{"formula": "elementary step O3* → O2* + O* on Cl-covered Rh(111) with 4.0 preadsorbed Cl atoms per nm²", "case": "supercell area of 1.01 nm²", "xc": "rev-vdW-DF2", "remark": "this method missed its lab check on clean surfaces' barriers; a stray imaginary mode, so a lower structure may lie near; any barrier to entering the layer is left out; no saddle was found on the path", "highest energy on the proposed pathway, relative to the vapour-phase reactant [eV]": -2.36}
{"formula": "CO* → C* + O* on CO-precovered Mo(321) (9.0 CO/nm²)", "case": "supercell area of 1.11 nm²", "xc": "optB88-vdW//rev-vdW-DF2", "remark": "the same calculation in rev-vdW-DF2 missed its lab check on clean surfaces' barriers; the layer has a lower arrangement that the search missed; the surface itself rearranges; counts from the reactant's rearranged layer; the search may have missed a lower arrangement of the layer; any barrier to entering the layer is left out; no saddle was found on the path", "highest energy on the proposed pathway, relative to the vapour-phase reactant [eV]": -1.26}
{"formula": "the reaction Ir(CH2CHCH2)3* → Ir(CH2CHCH2)2(CH2CHCH)* + H* on Ir(111) precovered with 5.0 O per nm²", "case": "1.61 nm² cell", "xc": "RPBE//rev-vdW-DF2", "remark": "the barrier may be far too high, as the top wasn't joined to the reactant; the barrier may be too low, as DFT didn't follow the whole path; any barrier to entering the layer is left out; no saddle, as the path falls straight to the products", "highest energy on the proposed pathway, relative to the vapour-phase reactant [eV]": 1.39}
{"formula": "the reaction SiH3N(CH3)2* → SiH2N(CH3)2* + H* on Si-terminated NbSi2(10-12) precovered with 5.2 I per nm²", "case": "1.53 nm² cell", "xc": "optB88-vdW//rev-vdW-DF2", "remark": "the same calculation in rev-vdW-DF2 missed its lab check on clean surfaces' barriers; the surface itself rearranges; the layer rearranges into a higher form than its reference, and a lower one may exist; any barrier to entering the layer is left out; no saddle, as the path falls straight to the products", "highest energy on the proposed pathway, relative to the vapour-phase reactant [eV]": -0.51}
{"formula": "the reaction Si3H8* → SiH3SiH2* + SiH3* on Si-terminated TaSi2(10-12) precovered with 15.7 F per nm²", "case": "1.53 nm² cell", "xc": "r2SCAN+rVV10//rev-vdW-DF2", "remark": "the same calculation in rev-vdW-DF2 missed its lab check on clean surfaces' barriers; the layer has a lower arrangement that the search missed; the surface itself rearranges; counts from the reactant's rearranged layer; the search may have missed a lower arrangement of the layer; may include a further rebuilding of the surface; no saddle, and the path may rise further", "highest energy on the proposed pathway, relative to the vapour-phase reactant [eV]": 2.36}
{"formula": "the reaction SiH2I2* → SiH2I* + I* on Si-terminated C54-TiSi2(111) precovered with 3.9 (Cp) per nm²", "case": "1.82 nm² cell", "xc": "r2SCAN+rVV10//rev-vdW-DF2", "remark": "the same calculation in rev-vdW-DF2 missed its lab check on clean surfaces' barriers; the layer has a lower arrangement that the search missed; the barrier may be far too high, as the top wasn't joined to the reactant; any barrier to entering the layer is left out; no saddle, as the path falls straight to the products", "highest energy on the proposed pathway, relative to the vapour-phase reactant [eV]": 0.34}
{"formula": "the reaction Al(CH3)3* → Al(CH3)2* + CH3* on Al-terminated Al3Ti(110) precovered with 17.9 Ti per nm²", "case": "1.4 nm² cell", "xc": "optB88-vdW//rev-vdW-DF2", "remark": "the same calculation in rev-vdW-DF2 missed its lab check on clean surfaces' barriers; the surface itself rearranges; the program warned about an electronic state; no saddle was found on the path", "highest energy on the proposed pathway, relative to the vapour-phase reactant [eV]": -3.06}
{"formula": "reaction Ni(iPr-dad)2* → Ni(iPr-dad)* + iPr-dad* on Al/Ni-terminated NiAl(110) precovered with 12.2 Al per nm²", "case": "1.64 nm² cell, iPr-dad: 1,4-diisopropyl-1,4-diazabutadiene", "xc": "RPBE//rev-vdW-DF2", "remark": "the barrier may be too high, as the path starts above the reactants' lowest state; no saddle was found on the path", "highest energy on the proposed pathway, relative to the vapour-phase reactant [eV]": 2.28}
{"formula": "Al(C2H5)3(a) → Al(C2H5)2(a) + C2H5(a) at the Al-terminated Ni2Al3(10-11) surface", "xc": "RPBE//rev-vdW-DF2", "remark": "no saddle, as the path falls straight to the products; a reactant or product has no intact minimum", "highest energy on the proposed pathway, relative to the vapour-phase reactant [eV]": -0.32}
{"formula": "reaction PtF6* → PtF5* + F* on Si-terminated PtSi(011) (axes b < a < c) precovered with 3.8 CH3 per nm²", "case": "supercell area of 1.58 nm²", "xc": "optB88-vdW//rev-vdW-DF2", "remark": "the same calculation in rev-vdW-DF2 missed its lab check on clean surfaces' barriers; any barrier to entering the layer is left out; no saddle, as the path falls straight to the products; further bonds break past the saddle; the top lies below the separated reactants or products", "highest energy on the proposed pathway, relative to the vapour-phase reactant [eV]": -7.20}
{"formula": "reaction SiH3N(CH3)2* → N(CH3)2* + SiH3* on Ru/Si-terminated CsCl-type RuSi(110) precovered with 6.2 CO per nm²", "case": "supercell area of 0.97 nm²", "xc": "RPBE//rev-vdW-DF2", "remark": "the surface itself rearranges; no saddle was found on the path", "highest energy on the proposed pathway, relative to the vapour-phase reactant [eV]": 1.05, "shift in the gas-referenced energy maximum of the proposed path relative to the clean surface [eV]": 0.82}
{"formula": "reaction Ru(Me-amd)2(CO)2* → Ru(Me-amd)2(CO)* + CO* on Ru(10-15) precovered with 5.9 Si per nm²", "case": "1.69 nm² cell, Me-amd: N,N'-dimethylacetamidinate", "xc": "RPBE//rev-vdW-DF2", "remark": "no saddle, as the path falls straight to the products; the top lies below the separated reactants or products", "highest energy on the proposed pathway, relative to the vapour-phase reactant [eV]": -0.02}
{"formula": "Al(CH3)2Cl* → Al(CH3)2* + Cl* on Co-precovered Al/Co-terminated CoAl(110) (17.6 Co/nm²)", "case": "supercell area of 0.91 nm²", "xc": "optB88-vdW//rev-vdW-DF2", "remark": "the same calculation in rev-vdW-DF2 missed its lab check on clean surfaces' barriers; no saddle, as the path falls straight to the products; a reactant or product has no intact minimum; further bonds break past the saddle", "highest energy on the proposed pathway, relative to the vapour-phase reactant [eV]": -1.79}
{"formula": "the reaction SiH4* → SiH3* + H* on Si-terminated MnP-type RhSi(011) (axes b < a < c) precovered with 4.4 PF3 per nm²", "case": "1.58 nm² cell", "xc": "rev-vdW-DF2", "remark": "this method missed its lab check on clean surfaces' barriers; any barrier to entering the layer is left out; no saddle was found on the path", "highest energy on the proposed pathway, relative to the vapour-phase reactant [eV]": -0.23}